| formula | symmetry | case | method | remark | result |
|---|---|---|---|---|---|
| otherwise clean GaAs(110) | - | reaction AsH2C(CH3)3(g) + Cl* → AsHC(CH3)3* + HCl(g) (exchange with a surface group; the molecule's H atom bonds to the surface group's Cl atom, and the rest of the molecule stays on the surface) at a surface Ga atom, a neighbouring As bears H, 1.35 nm² cell | rev-vdW-DF2//r2SCAN+rVV10 | not checked against measurements | ΔE_ads before reaction (negative if bound) -0.87 eV; reaction energy ΔE, separated reactants → separated products 0.72 eV |
| amorphous GaZnO_x (Ga/Zn = 2/1) | - | Ga atom (neighbours O at 1.83, 1.90, 1.93 and 2.01 Å; nearest metal Ga at 2.88 Å; 1.76 Å from the defect) at an O vacancy (charge +1; the missing O was bonded to 2 Ga and 1 Zn; nearest metals Ga at 1.7 Å, Ga at 1.8 Å, Zn at 2.1 Å, Zn at 3.1 Å and Ga at 3.3 Å) | DFT (r2SCAN) | not checked against measurements; a learned potential made the glass; this method's Ga and In couplings were 30 to 70% too small in two measured radicals; the isotropic part lacks core polarization; this form is never the stable one in HSE06 | ⁶⁹Ga isotropic hyperfine coupling constant 486 MHz; ⁶⁹Ga principal hyperfine coupling (smallest in magnitude) 458 MHz; principal ⁶⁹Ga hyperfine coupling constant of intermediate magnitude 461 MHz; ⁶⁹Ga hyperfine tensor eigenvalue of greatest magnitude 538 MHz |
| Co | P6_3/mmc | unsupported 1.19-nm-thick nanosheet with (0001) faces, made, slab of 6 atomic layers, ordered H adlayer (9.6 atoms/nm²) on the top surface, 300 K, transport along [11-20] | r2SCAN on rescaled PBEsol geometries | not checked against measurements | width-normalized ballistic conductance at ΔE_F = -0.2 eV 11.8 G₀/nm; width-normalized ballistic conductance at ΔE_F = -0.1 eV 11.9 G₀/nm; width-normalized ballistic conductance at ΔE_F = +0.1 eV 13.9 G₀/nm; width-normalized ballistic conductance at ΔE_F = +0.2 eV 14.3 G₀/nm |
| amorphous InGaO_x (In/Ga = 1/5) | - | O atom (bonded to 3 Ga at 1.86 to 2.32 Å), non-defective cell, melt-quench realization 5 | HSE06 on r2SCAN geometries | such values missed their lab check; a learned potential made the glass; the sign means little, as η is near 1 | NQCC C_Q for ¹⁷O 5.07 MHz |
| amorphous GaZnO_x (Ga/Zn = 1/1) | - | O atom (bonded to 2 Ga and 2 Zn; to 2 Ga and 1 Zn without the defect; 2.93 Å from the defect) at an O vacancy holding one H (charge +1; as H on metal; the missing O was bonded to 1 Ga and 2 Zn; nearest metals Zn at 1.6 Å, Zn at 1.9 Å, Ga at 2.8 Å, Ga at 3.2 Å and Ga at 3.4 Å) | DFT (r2SCAN) | not checked against measurements; a learned potential made the glass; includes a lasting rearrangement of the glass; without the cell's charged background, about 0.2 eV higher per unit of positive charge; with the core hole its sign may differ | O 1s XPS binding energy shift (initial-state approximation) referenced to the mean of all O sites in the defect-free film 0.14 eV; O 1s binding energy shift in the initial-state approximation, relative to the same atom without the defect 0.15 eV |
| alpha-Al2O3 | R-3c | Cu interstitial defect adjacent to N substituting for O (Cu_i–N_O), charge +1, C1 symmetry, atom: the defect's N, with 4 Al and 1 Cu as neighbours | HSE06 at r2SCAN's lattice | - | Einstein wavenumber ν̃_E in the stiffest direction with the remaining atoms held fixed (supercell of 80 sites, one k-point) 756 cm-1 |
| uncovered (111) face of rhodium | - | band of the antisymmetric Mo-O stretch of O bonded to Mo and Rh (one mode per cell) at the reacting site before the step MoO2Cl* → MoO2* + Cl* (earlier: MoO2Cl2 dissociates at its bond to Cl), A_cell = 1.0 nm² | rev-vdW-DF2 | such values missed their lab check in r2SCAN+rVV10 | band position (harmonic approximation) 773 cm-1 |
| surface-hydroxylated bixbyite-structured Y2O3(111) bearing 3.1 bridge-bonded OH per nm² | - | surface Y atom (bonded to 5 O, and to Cl of the adsorbate; 1.2 Å below the adsorbate-free surface's top heavy atom) beside reacted HfCl4 (split into Cl3Hf (on O and Y) and Cl (on Y)), surface coverage 0.52 nm⁻² | PBEsol ΔSCF on r2SCAN+rVV10 geometries | its lab check passed, but had no case like this; its calibration, in a metal, may not carry over; other products may be lower; less sure for a transition metal in a compound | Y 3d5/2 BE (vs. E_vac of the adsorbate-free surface, one-point calibration to experiment) 159.94 eV |